tantalum niobium nitride Ta₂Nb₄N₃ (C2/m, no. 12) by PET-OMAD-S (machine-learned potential) -> ΔHf -1.1 eV/atom
Ti2MoCo2Si3 (Cmcm) by SevenNet-l3i5 (machine-learned potential) -> ΔHf -0.8 eV/atom
Ba2SrPt3Sb3 (R32) by PBEsol -> ΔHf -0.9 eV/atom
Pt6Si2Ge (P-6) by LDA (remark: doubtful: it includes the strain energy of another functional's geometry) -> ΔHf -0.6 eV/atom